## LiRu₂CuO₆ (space group R32)
MACE-MPA-0 (machine-learned potential) results
Voigt–Reuss–Hill shear modulus: 54.68 GPa
E_VRH: 149.0 GPa
C11: 299.0 GPa
C12: 174.2 GPa
C13: 142.3 GPa
C33: 187.5 GPa

## wurtzite AlAs (space group P63mc)
DFT (PBEsol) results
Voigt–Reuss–Hill shear modulus: 38.20 GPa
E_VRH: 97.43 GPa
C11: 128.6 GPa
C12: 50.43 GPa
C13: 36.36 GPa
experimental value: AlAs (F-43m): shear modulus 42.4 GPa, Young's modulus 116 GPa

## Ti₂N₂S (space group Cmc2₁)
SevenNet-l3i5+D3(BJ) (machine-learned potential) results
Voigt–Reuss–Hill shear modulus: 16.43 GPa
E_VRH: 43.16 GPa
νH: 0.314
longitudinal wave velocity of the polycrystalline aggregate: 4.443 km/s
shear sound speed (polycrystalline): 2.316 km/s
θD from the mean sound velocity: 300.7 K

## ZrCd₂ (space group Fd3̄m)
PET-OMat-S (machine-learned potential) results
Voigt–Reuss–Hill shear modulus: 40.26 GPa
E_VRH: 104.6 GPa
C11: 143.0 GPa
C12: 58.39 GPa
C44: 38.95 GPa
νH: 0.299

## ordered Ba₀.₅Ca₀.₅O (space group P6̄m2)
MACE-MPA-0 (machine-learned potential) results
Voigt–Reuss–Hill shear modulus: 15.94 GPa
E_VRH: 44.86 GPa
C11: 118.2 GPa
C12: 70.81 GPa
C13: 34.72 GPa
C33: 213.4 GPa

## La₆MgInC₂ (space group P4/mmm)
SevenNet-0 (machine-learned potential) results
Voigt–Reuss–Hill shear modulus: 19.34 GPa
E_VRH: 52.02 GPa
C11: 90.64 GPa
C12: 38.71 GPa
C13: 38.58 GPa
C33: 91.13 GPa

## TiSiC2 (space group P3m1)
SevenNet-0 (machine-learned potential) results
Voigt–Reuss–Hill shear modulus: 58.72 GPa
E_VRH: 161.7 GPa
C11: 324.6 GPa
C12: 164.4 GPa
C13: 162.0 GPa
C33: 351.7 GPa

## CoVO₄ (space group Cmmm)
MACE-MPA-0 (machine-learned potential) results
Voigt–Reuss–Hill shear modulus: 62.60 GPa
E_VRH: 157.9 GPa
νH: 0.261
longitudinal wave velocity of the polycrystalline aggregate: 6.434 km/s
shear sound speed (polycrystalline): 3.659 km/s
θD from the mean sound velocity: 556.7 K